First-principles data

Within HSE06 hybrid DFT, the (100) surface of AgCu2PSe4 (space group I-42m) (5.7 Å film) is found to have an electron affinity of 3.5 eV.
Br2 Ca3 O4 Si1(010) surface (space group P-1) (14.6 Å thick layer) was studied in GAM, where its electron affinity equals 1.9 eV.
A sheet of Hf1 Pt3 Se8 (space group C2/m) (2L) was studied in rVV10, where its electron affinity equals 5.0 eV.
Hg1 Se1 Te1 Zn1(010) surface (space group Pmn21) (8.7 Å thick layer) was studied in N12-SX (remark: doubtful: this k-mesh is coarse for a metal), where its electron affinity equals 3.5 eV.
Within r2SCAN+D3(BJ)-ATM, Se3 Ti2(10-11) surface (space group R-3c) (10.3 Å thick layer) is found to have an electron affinity of 5.1 eV.
Ca1 Co1 H6 Na1(110) surface (space group F-43m) (7.3 Å thick layer) was studied in DFT (PBEsol), where its electron affinity equals 2.8 eV.
Within HISS, the (11-20) surface of CsRbZn2P2 (space group P-3m1) (10.2 Å film) is found to have an electron affinity of 1.8 eV.
Within HLE17, the (010) surface of BeZnTe2 (space group Pna21) (8.2 Å film) is found to have an electron affinity of 3.8 eV.